r2SCAN+rVV10 gives PbTiO₄ (P4/nbm, #125) a magnetic moment per atom of 0.00 μB/atom. r2SCAN gives CaMn₄Al₈ (I4/mmm, #139) a magnetic moment per atom of 0.00 μB/atom. vdW-DF3-opt2 gives TlSbSeS (P2₁/m, #11) a magnetic moment per atom of 0.00 μB/atom. r2SCAN+rVV10 predicts that Ta₃Te₅ (P2₁/m, #11) (remark: the magnetic order is undecided) has a magnetic moment per atom of 0.03 μB/atom. r2SCAN gives MnInAl₂ (P4/nmm, #129) a magnetic moment per atom of 0.07 μB/atom. r2SCAN+rVV10 gives wurtzite mercury sulfide (P6₃mc, #186) a magnetic moment per atom of 0.00 μB/atom. r2SCAN+rVV10 gives selenium monoxide (SeO) (Fmm2, #42) a magnetic moment per atom of 0.00 μB/atom. r2SCAN predicts that Cs₃PrN₂ (P1̄, #2) (remark: 4f moments left out) has a magnetic moment per atom of 0.00 μB/atom.